Calculated properties

Formula  Space group  Case  Functional  Average outward displacement of the defect's nearest neighbors [Å]  Largest host-atom relaxation distance [Å]
Ga2PtRh3  P2/m  neutral Rh monovacancy (12-fold site), 24-atom cell  r2SCAN  -0.041  0.085
Ga2Hf5Ir  Fmmm  neutral Hf monovacancy (6-fold site), 32-atom cell  r2SCAN  -0.013  0.483
MnPd14W  P4/mmm  neutral W-on-Pd antisite (site 3 of 5), 32-atom cell  r2SCAN  -0.049  0.089
PtS4Sn  P3m1  neutral Sn-on-Pt antisite, 24-atom cell  rev-vdW-DF2  0.167  0.183
GaLaNPd  P4/nmm  neutral Ga-on-Pd antisite, 32-atom cell  r2SCAN  0.006  0.091
Hf3Ru2Ta  P4/mmm  neutral Hf monovacancy (8-fold site), 24-atom cell  PBEsol  0.024  0.170
Cl3K2Tl  Immm  neutral K-on-Tl antisite, 30-atom cell  HSE06  -0.050  0.056
Hf2NbO8Ti  P1  neutral O monovacancy (site 3 of 4), 36-atom cell  PBEsol  -0.144  0.303